First-principles data

Calculations on Ba2HoRuO6 (Fm-3m) with DFT (r2SCAN) yield a volumetric mass density of 7.31 g/cm3 and an E_hull (compound itself excluded from the hull) of -74 meV/atom.
Calculations on TiNbOsB2 (Pnnm) with DFT (r2SCAN) yield a volumetric mass density of 10.18 g/cm3, a cohesive energy (E_coh) of 7.14 eV atom⁻¹ and a DOS at E_F of 0.30 per eV per atom.
With r²SCAN+rVV10, we obtain for NaLi2Ac3P4 (No. 166) a volumetric mass density of 5.70 g/cm3 and a cohesive energy (E_coh) of 4.35 eV atom⁻¹.
Measurements on Na4SnSe4 (tetragonal) find a density of 3.61 g/cm³ (single crystal, calculated from X-ray cell). Calculations on Na4SnSe4 (No. 215) with r²SCAN+rVV10 yield a volumetric mass density of 3.40 g/cm3, an E_hull (compound itself excluded from the hull) of 219 meV/atom and a cohesive energy (E_coh) of 2.96 eV atom⁻¹.
With r²SCAN+rVV10, we obtain for KCl2 (No. 139) a volumetric mass density of 2.00 g/cm3, an E_hull (compound itself excluded from the hull) of 33 meV/atom and a cohesive energy (E_coh) of 2.77 eV atom⁻¹.
Calculations on Li3Lu2Cl9 (P1) with r²SCAN+rVV10 yield a volumetric mass density of 3.68 g/cm3, an E_hull (compound itself excluded from the hull) of 13 meV/atom and a cohesive energy (E_coh) of 4.24 eV atom⁻¹.
With r²SCAN+rVV10, we obtain for K2CoVF6 (No. 139) a volumetric mass density of 3.75 g/cm3, an E_hull (compound itself excluded from the hull) of 75 meV/atom and a cohesive energy (E_coh) of 4.60 eV atom⁻¹.
With DFT (r2SCAN), we obtain for Pb2Ni2F15 (No. 1) a volumetric mass density of 5.44 g/cm3, an E_hull (compound itself excluded from the hull) of 78 meV/atom and a cohesive energy (E_coh) of 3.30 eV atom⁻¹.
Calculations on U2PtC2 (No. 139) with DFT (PBEsol) yield a volumetric mass density of 15.39 g/cm3 and a DOS at E_F of 1.82 per eV per atom.
With DFT (r2SCAN), we obtain for LuPdSn (No. 62) a volumetric mass density of 10.50 g/cm3, an E_hull (compound itself excluded from the hull) of 18 meV/atom, a cohesive energy (E_coh) of 4.80 eV atom⁻¹ and a DOS at E_F of 0.37 per eV per atom.
Calculations on Ba3Mn2O5Br (No. 123) with r²SCAN+rVV10 yield a volumetric mass density of 5.78 g/cm3, an E_hull (compound itself excluded from the hull) of -22 meV/atom, a cohesive energy (E_coh) of 5.29 eV atom⁻¹ and a DOS at E_F of 0.07 per eV per atom.
Calculations on ZrIBr (No. 164) with r²SCAN+rVV10 yield a volumetric mass density of 5.93 g/cm3, an E_hull (compound itself excluded from the hull) of 39 meV/atom and a cohesive energy (E_coh) of 4.21 eV atom⁻¹.
Calculations on Ba2Fe2O5 (No. 74) with DFT (r2SCAN) yield a volumetric mass density of 5.90 g/cm3 and a cohesive energy (E_coh) of 5.39 eV atom⁻¹.
Calculations on V2CoB6 (R-3m) (no spin) with DFT (PBE) yield a volumetric mass density of 5.35 g/cm3, a cohesive energy (E_coh) of 6.37 eV atom⁻¹ and a DOS at E_F of 0.58 per eV per atom.
With r²SCAN+rVV10, we obtain for NaY2I6 (P312) a volumetric mass density of 4.56 g/cm3 and a cohesive energy (E_coh) of 3.56 eV atom⁻¹.
Calculations on Fe5Se6 (No. 25) with DFT (r2SCAN) yield a volumetric mass density of 4.86 g/cm3, an E_hull (compound itself excluded from the hull) of 55 meV/atom and a cohesive energy (E_coh) of 3.86 eV atom⁻¹.
With DFT (r2SCAN), we obtain for Cs2NpF6 (No. 164) a volumetric mass density of 5.46 g/cm3 and a cohesive energy (E_coh) of 4.84 eV atom⁻¹.
With DFT (r2SCAN), we obtain for Cs2NaScF6 (P4/mmm) a volumetric mass density of 4.28 g/cm3.
Calculations on TmAu3 (No. 59) with DFT (PBE) yield a volumetric mass density of 16.06 g/cm3, an E_hull (compound itself excluded from the hull) of -16 meV/atom and a DOS at E_F of 0.34 per eV per atom.
Calculations on Eu(HF2)F (No. 129) with DFT (r2SCAN) yield a volumetric mass density of 5.05 g/cm3 and a cohesive energy (E_coh) of 4.56 eV atom⁻¹.
Calculations on Lu2Os3Ir (No. 194) with DFT (r2SCAN) yield a volumetric mass density of 17.81 g/cm3, an E_hull (compound itself excluded from the hull) of 0 meV/atom, a cohesive energy (E_coh) of 7.23 eV atom⁻¹ and a DOS at E_F of 0.80 per eV per atom.
With DFT (r2SCAN), we obtain for Ba2Pt9Ag2Hg6 (R-3m) (no spin) a volumetric mass density of 15.08 g/cm3, a cohesive energy (E_coh) of 3.71 eV atom⁻¹ and a DOS at E_F of 0.31 per eV per atom.
With DFT (r2SCAN), we obtain for CoCN2 (No. 194) a volumetric mass density of 4.05 g/cm3, an E_hull (compound itself excluded from the hull) of 108 meV/atom and a cohesive energy (E_coh) of 5.38 eV atom⁻¹.
With DFT (r2SCAN), we obtain for CsCrI3 (P63/mmc) a volumetric mass density of 4.79 g/cm3, an E_hull (compound itself excluded from the hull) of 7 meV/atom, a cohesive energy (E_coh) of 2.68 eV atom⁻¹ and a DOS at E_F of 0.14 per eV per atom.
With DFT (r2SCAN), we obtain for HfFe2Be (No. 139) a volumetric mass density of 9.54 g/cm3, an E_hull (compound itself excluded from the hull) of 428 meV/atom, a cohesive energy (E_coh) of 4.70 eV atom⁻¹ and a DOS at E_F of 0.39 per eV per atom.
With DFT (r2SCAN), we obtain for Sr2NiTaO6 (No. 87) a volumetric mass density of 7.07 g/cm3, an E_hull (compound itself excluded from the hull) of 28 meV/atom, a cohesive energy (E_coh) of 6.07 eV atom⁻¹ and a DOS at E_F of 0.08 per eV per atom.
Calculations on KLiFeSe2 (No. 119) with DFT (r2SCAN) yield a volumetric mass density of 3.72 g/cm3, an E_hull (compound itself excluded from the hull) of 55 meV/atom and a cohesive energy (E_coh) of 3.46 eV atom⁻¹.
Calculations on Fe3O2F5 (C2) with r²SCAN+U yield a volumetric mass density of 4.34 g/cm3 and an E_hull (compound itself excluded from the hull) of 22 meV/atom.
With DFT (r2SCAN), we obtain for BaB2Se6 (No. 64) a volumetric mass density of 4.55 g/cm3, an E_hull (compound itself excluded from the hull) of 4 meV/atom and a cohesive energy (E_coh) of 3.98 eV atom⁻¹.
With DFT (PBE), we obtain for Mn3Nb6O11 (No. 164) a volumetric mass density of 6.05 g/cm3, an E_hull (compound itself excluded from the hull) of 82 meV/atom and a cohesive energy (E_coh) of 6.42 eV atom⁻¹.
Calculations on Na5Co2F12 (No. 2) with r²SCAN+U yield a volumetric mass density of 3.24 g/cm3 and an E_hull (compound itself excluded from the hull) of 5 meV/atom.
With DFT (r2SCAN), we obtain for Ca4Gd3I17 (No. 8) a volumetric mass density of 4.07 g/cm3, an E_hull (compound itself excluded from the hull) of 55 meV/atom and a cohesive energy (E_coh) of 3.43 eV atom⁻¹.